DFT results

Within PBE+D3(BJ), a neutral vacancy on the Sn sublattice (V_Sn) (site 1 of 2) in trigonal S3 Se3 Sn2 Ti1 in P3m1, No. 156 (36-atom cell, from the pure elements) is found to have a defect formation energy of 2.95 eV.
Within LDA, a neutral In antisite on the Sb site (In_Sb) in orthorhombic Al1 In1 P1 Sb1 in Pmm2, No. 25 (32-atom cell, from the pure elements) (remark: doubtful: it includes the strain energy of another functional's geometry) is found to have a defect formation energy of 1.56 eV.
A neutral Hf antisite on the Sn site (Hf_Sn) in tetragonal Hf2 O8 Si1 Sn1 in I-4m2, No. 119 (48-atom cell, from the pure elements) was studied in WC (remark: doubtful: it includes the strain energy of another functional's geometry), where its defect formation energy equals -6.03 eV.
Within GGA-PBEsol, a neutral vacancy on the O sublattice (V_O) (1-fold site) in orthorhombic Bi2 Ge1 O5 in Cmc21, No. 36 (32-atom cell, from the pure elements) is found to have a defect formation energy of 2.88 eV.
Within MACE-MPA-0 (machine-learned potential), a neutral vacancy on the O sublattice (V_O) (site 5 of 8) in monoclinic Al3 Be2 Ga1 O8 in Pm, No. 6 (42-atom cell, from the pure elements) is found to have a defect formation energy of 6.47 eV.
A neutral vacancy on the Ge sublattice (V_Ge) (site 2 of 2) in orthorhombic Ge2 O8 Si1 Sn1 in Pmmm, No. 47 (36-atom cell, from the pure elements) was studied in MACE-MPA-0 (machine-learned potential), where its defect formation energy equals 10.43 eV.
Within PBE+D3(BJ), a neutral vacancy on the Al sublattice (V_Al) (site 2 of 2) in trigonal Al2 As3 In1 in P3m1, No. 156 (24-atom cell, from the pure elements) (remark: doubtful: it includes the strain energy of another functional's geometry) is found to have a defect formation energy of 2.40 eV.
A neutral Si antisite on the Ge site (Si_Ge) in tetragonal C1 Ge1 Si2 in P-4m2, No. 115 (32-atom cell, from the pure elements) was studied in GGA-PBEsol, where its defect formation energy equals -0.22 eV.
A neutral Te vacancy in HgZnTe2 in P-4m2 (32-atom cell, from the pure elements) was studied in GGA-PBE (remark: doubtful), where its defect formation energy equals 1.56 eV.
A neutral vacancy on the Hf sublattice (V_Hf) in orthorhombic Hf1 N4 Ti2 Zr1 in Pmmm, No. 47 (32-atom cell, from the pure elements) was studied in r2SCAN+rVV10+SOC (remark: doubtful: it includes the strain energy of another functional's geometry), where its defect formation energy equals 3.72 eV.
A neutral Ti antisite on the Si site (Ti_Si) (site 1 of 2) in orthorhombic Si4 Ta1 Ti3 in Pmmm, No. 47 (32-atom cell, from the pure elements) was studied in PET-OMat-S (machine-learned potential), where its defect formation energy equals 0.26 eV.
A neutral vacancy on the B sublattice (V_B) (8-fold site) in orthorhombic B4 C2 La1 in Amm2, No. 38 (28-atom cell, from the pure elements) was studied in GGA-PBE, where its defect formation energy equals 0.42 eV.